Computed values

r²SCAN predicts that Fe<sub>7</sub>Si(100) (I4/mmm, tetragonal) (thickness t = 7.9 Å) has an E<sub>vac</sub> − E<sub>F</sub> of 4.82 eV.